unsupported defect-free monolayer hexagonal BN carrying a single oxygen atom by r2SCAN+rVV10 (remark: r2SCAN+rVV10 missed the one such barrier measured; bonds of the sheet break open; the atom probably desorbs more easily than it passes) → permeation barrier across the sheet relative to the landing site 3.71 eV
one Ir atom on a free-standing trigonal-prismatic (1H) WS$_{2}$ monolayer with two adjacent S top-bottom pairs missing by HSE06+rVV10 on r2SCAN+rVV10 geometries (remark: not checked against measurements; leaving the opening costs more) → through-sheet diffusion barrier from where the atom lands 1.20 eV
one Sn atom on free-standing pristine monolayer 1H-WSe2 by r2SCAN+rVV10 (remark: not checked against measurements; assumes that the spin changes freely) → through-sheet diffusion barrier from where the atom lands 4.93 eV
one Cr atom on substrate-free monolayer 1H-MoSe$_{2}$ with an isolated O_Se point defect in the top Se sublayer by rev-vdW-DF2 on r2SCAN+rVV10 geometries (remark: not checked against measurements; assumes that the spin changes freely) → energy barrier for penetration through the sheet from above, measured from the landing site 1.44 eV, bottom-to-top penetration barrier (E$_{b}$) from the as-landed adsorbed state 1.14 eV
one Li adatom on Stone-Wales-defective free-standing graphene by HSE06+rVV10 on r2SCAN+rVV10 geometries (remark: not checked against measurements) → through-sheet diffusion barrier from where the atom lands 3.40 eV
single K atom on freestanding 1T-SnS$_{2}$ monolayer with two S vacancies at nearest sites on opposite faces by r2SCAN+rVV10 (remark: not checked against measurements; the highest hop lies on one face, not in the crossing) → through-sheet diffusion barrier from where the atom lands 1.48 eV
single Ru atom on free-standing monolayer 1H-WSe$_{2}$ with a V_WSe3 vacancy complex (one W and three neighbouring Se, cut from the upper face) by RPBE on r2SCAN+rVV10 geometries (remark: not checked against measurements; assumes that the spin changes freely; leaving the opening costs more) → energy barrier for penetration through the sheet from above, measured from the landing site 1.34 eV, bottom-to-top penetration barrier (E$_{b}$) from the as-landed adsorbed state 1.33 eV
one Mo atom on free-standing monolayer h-BN with a single B vacancy, at 2% biaxial tension by rev-vdW-DF2 on r2SCAN+rVV10 geometries (remark: not checked against measurements; leaving the opening costs more) → through-sheet diffusion barrier from where the atom lands 1.68 eV
atomic oxygen (one atom) on free-standing perfect graphene by rev-vdW-DF2 on r2SCAN+rVV10 geometries (remark: r2SCAN+rVV10 missed the one such barrier measured; bonds of the sheet break open; the atom probably desorbs more easily than it passes; partly strain, at r2SCAN+rVV10's lattice constant) → permeation barrier across the sheet relative to the landing site 5.11 eV
one Zn atom on free-standing graphene with a divacancy whose 4 rim atoms are replaced by N and O in turn by r2SCAN+rVV10 (remark: not checked against measurements; a trap on the path costs more to leave; leaving the opening costs more; this method shows no barrier at that structure) → through-sheet diffusion barrier from where the atom lands -0.02 eV
single Ir atom on Se-deficient freestanding monolayer 1H-WSe$_{2}$, one Se atom removed from the top surface by r2SCAN+rVV10 (remark: not checked against measurements; from below, a trap on the path costs more to leave) → energy barrier for penetration through the sheet from above, measured from the landing site 3.48 eV, bottom-to-top penetration barrier (E$_{b}$) from the as-landed adsorbed state 0.25 eV
one Co atom on free-standing single-layer h-BN with a tetravacancy (one N and its three neighbours) where O replaces each of the 6 rim atoms by rev-vdW-DF2 on r2SCAN+rVV10 geometries (remark: not checked against measurements; assumes that the spin changes freely) → through-sheet diffusion barrier from where the atom lands 0.46 eV
one Na atom on free-standing pristine monolayer 1T-ZrS2 by rev-vdW-DF2 on r2SCAN+rVV10 geometries (remark: not checked against measurements; may not be converged) → through-sheet diffusion barrier from where the atom lands 4.44 eV
Cs adatom on free-standing 1L 1H-MoS$_{2}$ with one V_Mo point defect by HSE06+rVV10 on r2SCAN+rVV10 geometries (remark: not checked against measurements) → through-sheet diffusion barrier from where the atom lands 5.02 eV
one Al atom on free-standing single-layer 1H-MoS$_{2}$ with 3 vacant S columns around one ring by RPBE on r2SCAN+rVV10 geometries (remark: not checked against measurements; leaving the opening costs more) → through-sheet diffusion barrier from where the atom lands 1.27 eV
Au adatom on a free-standing graphene monolayer with one missing C atom by RPBE on r2SCAN+rVV10 geometries (remark: not checked against measurements) → through-sheet diffusion barrier from where the atom lands 2.72 eV